When SrMoF6 (P-1, #2) is calculated with r²SCAN+U, the effective mass of electrons is 40.00 m_0.

We ran DFT (r2SCAN) on HfOSe (P2_13, #198) and found that its effective mass of electrons is 1.10 m_0.